First-principles data

[r2SCAN+rVV10, without spin-orbit coupling, at 300 K] AlGaBaSe4 (space group #125): electron DOS mass = 0.35 m₀, hole density-of-states effective mass = 2.93 m₀
[r2SCAN+rVV10, without spin-orbit coupling, at 300 K] CuNd2KS4 (space group #63): electron DOS mass = 0.87 m₀, hole density-of-states effective mass = 1.47 m₀
[r2SCAN+rVV10] Al2Ge2O7 (space group #15): electron DOS mass = 0.40 m₀, hole density-of-states effective mass = 7.94 m₀, minimum CB to CB+1 separation ΔE_min around the CBM = 1.87 eV, effective electron mass mn* in the direction of lowest mass = 0.39 m₀, electron effective mass in the heaviest direction = 0.43 m₀, energy separation between the CBM and the opposite-spin conduction band edge = 0.00 eV
[DFT-r2SCAN] BiO2 (bismuth dioxide) (space group #15): electron DOS mass = 1.08 m₀, hole density-of-states effective mass = 6.82 m₀, average hole effective mass (r2SCAN) = 2.41 m₀, minimum CB to CB+1 separation ΔE_min around the CBM = 0.87 eV, effective electron mass mn* in the direction of lowest mass = 0.42 m₀, electron effective mass in the heaviest direction = 1.17 m₀
[a calculation of effective masses (r2SCAN on HSE06's structure, without spin-orbit coupling)] Cd3TeS2 (space group #36): electron DOS mass = 0.13 m₀, hole density-of-states effective mass = 1.97 m₀, average effective mass of holes = 1.38 m₀, minimum CB to CB+1 separation ΔE_min around the CBM = 1.17 eV, effective electron mass mn* in the direction of lowest mass = 0.13 m₀, electron effective mass in the heaviest direction = 0.15 m₀
[r2SCAN+rVV10] ZnCa4O5 (space group #166): electron DOS mass = 0.69 m₀, hole density-of-states effective mass = 3.65 m₀, minimum CB to CB+1 separation ΔE_min around the CBM = 1.84 eV, effective electron mass mn* in the direction of lowest mass = 0.52 m₀, electron effective mass in the heaviest direction = 1.73 m₀, energy separation between the CBM and the opposite-spin conduction band edge = 0.00 eV
[r2SCAN+rVV10] NaAlMo2O8 (sodium aluminum molybdate) (space group #15): electron DOS mass = 6.22 m₀, hole density-of-states effective mass = 6.66 m₀, minimum CB to CB+1 separation ΔE_min around the CBM = 0.07 eV, effective electron mass mn* in the direction of lowest mass = 3.17 m₀, electron effective mass in the heaviest direction = 45.99 m₀, energy separation between the CBM and the opposite-spin conduction band edge = 0.00 eV
[r2SCAN, without spin-orbit coupling, at 300 K] ZnBe2Te3 (space group Cc): electron DOS mass = 0.86 m₀, hole density-of-states effective mass = 1.16 m₀
[DFT-r2SCAN] HfCuRbS3 (space group #63): electron DOS mass = 2.25 m₀, hole density-of-states effective mass = 1.45 m₀, minimum CB to CB+1 separation ΔE_min around the CBM = 0.00 eV, effective electron mass mn* in the direction of lowest mass = 0.28 m₀, electron effective mass in the heaviest direction = 14.86 m₀, energy separation between the CBM and the opposite-spin conduction band edge = 0.00 eV
[DFT-r2SCAN] NbNaO2 (space group #194): electron DOS mass = 4.49 m₀, hole density-of-states effective mass = 0.76 m₀, minimum CB to CB+1 separation ΔE_min around the CBM = 0.04 eV, effective electron mass mn* in the direction of lowest mass = 1.23 m₀, electron effective mass in the heaviest direction = 1.81 m₀, energy separation between the CBM and the opposite-spin conduction band edge = 0.00 eV
[DFT-r2SCAN] SnGa4S4 (space group #205): electron DOS mass = 0.26 m₀, hole density-of-states effective mass = 2.31 m₀, minimum CB to CB+1 separation ΔE_min around the CBM = 0.19 eV, effective electron mass mn* in the direction of lowest mass = 0.28 m₀, electron effective mass in the heaviest direction = 0.28 m₀, energy separation between the CBM and the opposite-spin conduction band edge = 0.00 eV
[r2SCAN+rVV10] Al2SbAs (space group #122): electron DOS mass = 0.82 m₀, hole density-of-states effective mass = 0.88 m₀, minimum CB to CB+1 separation ΔE_min around the CBM = 0.00 eV, effective electron mass mn* in the direction of lowest mass = 0.34 m₀, electron effective mass in the heaviest direction = 0.39 m₀, energy separation between the CBM and the opposite-spin conduction band edge = 0.00 eV
[r2SCAN+rVV10] BaTe2 (barium ditelluride) (space group #140): electron DOS mass = 1.68 m₀, hole density-of-states effective mass = 0.54 m₀, minimum CB to CB+1 separation ΔE_min around the CBM = 0.60 eV, effective electron mass mn* in the direction of lowest mass = 0.34 m₀, electron effective mass in the heaviest direction = 1.65 m₀, energy separation between the CBM and the opposite-spin conduction band edge = 0.00 eV
[r2SCAN+rVV10] Ca2PbSi3O9 (space group P-1): electron DOS mass = 1.40 m₀, hole density-of-states effective mass = 8.10 m₀, minimum CB to CB+1 separation ΔE_min around the CBM = 0.39 eV, effective electron mass mn* in the direction of lowest mass = 0.61 m₀, electron effective mass in the heaviest direction = 3.91 m₀, energy separation between the CBM and the opposite-spin conduction band edge = 0.00 eV
[r2SCAN+rVV10] BaGeSi3O9 (space group #188): electron DOS mass = 0.54 m₀, hole density-of-states effective mass = 6.90 m₀, minimum CB to CB+1 separation ΔE_min around the CBM = 1.23 eV, effective electron mass mn* in the direction of lowest mass = 0.43 m₀, electron effective mass in the heaviest direction = 0.63 m₀, energy separation between the CBM and the opposite-spin conduction band edge = 0.00 eV
[r2SCAN, without spin-orbit coupling, at 300 K] Al4GeC4 (space group #186): electron DOS mass = 0.69 m₀, hole density-of-states effective mass = 4.13 m₀